Task: estimate the PBE with independent particles and HSE06's gap result for Ba3Tm4O9 [R3] (gap: HSE06, wavelength: 589, thickness: 500).
Answer: high-frequency dielectric constant ε_∞ in the independent-particle approximation 3.88

Q: What does r²SCAN with independent particles and HSE06's gap give for KRbO [P4/nmm, #129] (gap: HSE06, wavelength: 589, thickness: 500)?
A: The high-frequency dielectric constant ε_∞ in the independent-particle approximation is 3.08.

Q: What does r²SCAN with independent particles and HSE06's gap give for beryllium carbonate [Ama2, #40] (gap: HSE06, wavelength: 589, thickness: 500)?
A: The high-frequency dielectric constant ε_∞ in the independent-particle approximation is 2.40.

Task: estimate the r²SCAN with independent particles and HSE06's gap result for LaAl(BO3)2 [R-3] (gap: HSE06, wavelength: 589, thickness: 500).
Answer: high-frequency dielectric constant ε_∞ in the independent-particle approximation 3.02

Task: estimate the r²SCAN with independent particles and HSE06's gap result for ZnMg2P2 [P-3m1, #164] (gap: HSE06, wavelength: 589, thickness: 500).
Answer: high-frequency dielectric constant ε_∞ in the independent-particle approximation 9.16

Q: What does r²SCAN with independent particles and HSE06's gap give for InLuN2 [R-3m, #166] (gap: HSE06, wavelength: 589, thickness: 500)?
A: The high-frequency dielectric constant ε_∞ in the independent-particle approximation is 7.10.

Q: What does r²SCAN+D4 with independent particles and HSE06's gap give for TiSbI3Cl4 [P63mc, #186] (gap: HSE06, wavelength: 589, thickness: 500)?
A: The high-frequency dielectric constant ε_∞ in the independent-particle approximation is 4.73.

Task: estimate the r²SCAN with independent particles and HSE06's gap result for KMgSb [P4/nmm] (gap: HSE06, wavelength: 589, thickness: 500).
Answer: high-frequency dielectric constant ε_∞ in the independent-particle approximation 7.17